First-principles data

HSEsol run on Pt2Te2Se5S3 (space group No. 1) (remark: doubtful: it includes the strain energy of another functional's geometry) finished: energy of mixing from PtTeSe4 and PtTeS4 in the C2/m structure = -5.171 meV/atom